PBEsol predicts that rhombohedral InGa3As4 (R3m, rhombohedral) (remark: without LO-TO splitting) has a highest-frequency Γ mode without LO–TO splitting of 263 cm^-1.